Calculated properties

## NiZn₂Al (space group No. 194)
r²SCAN results
absorptive part of the interband relative permittivity at 3 eV: 21
absorptive part of the interband relative permittivity at 5 eV: 9.1

## Ti₂CuGe₂ (space group No. 12)
r²SCAN results
volume-normalized absorption cross section of a small nanosphere in water (400–700 nm): 14 μm²/μm³
volume-normalized absorption cross section of a small nanosphere in water (700–1350 nm): 5.2 μm²/μm³

## Ca2Ir3O8 (space group C2/m)
r²SCAN results
shear modulus G: 43.9 GPa
elastic modulus (E): 119 GPa
Poisson's ratio: 0.36
ρ: 7.71 g/cc
inverse volume compressibility: 133 GPa
universal anisotropic index: 0.89

## BaRhIn₄ (space group No. 63)
r²SCAN results
electric field gradient V_zz at Ba: 6.25 ×10²¹ V/m²
Ba quadrupolar asymmetry parameter η_Q: 0.49
magnitude of the Ba quadrupole coupling constant: 35.7 MHz
highest ν_NQR(Ba): 18.5 MHz
electric field gradient V_zz at Rh: 1.48 ×10²¹ V/m²
Rh quadrupolar asymmetry parameter η_Q: 0.28

## C₄H₇I₂NS₂ (space group No. 9)
r²SCAN+rVV10 results
compression modulus: 12 GPa

## Pd₄Pt₃ (space group No. 12)
r²SCAN results
R(450 nm): 68 %
R(550 nm): 74 %
R(633 nm): 76 %
R(650 nm): 76 %

## Ca₂RhPd₃As₄ (space group No. 115)
r²SCAN results
volume-normalized absorption cross section of a small nanosphere in water (400–700 nm): 28 μm²/μm³
volume-normalized absorption cross section of a small nanosphere in water (700–1350 nm): 5.4 μm²/μm³

## DyMn₂ (space group No. 63)
r²SCAN results
average QTAIM charge of Dy: 1.21 e
average QTAIM charge of Mn: -0.60 e